First-principles data

formula	symmetry	method	colour CIELAB (L*)	colour CIELAB (a*)	colour CIELAB (b*)	colour CIELAB (C*)
Ag3Y2	Fdd2	DFT (r2SCAN)	86	-2	9	9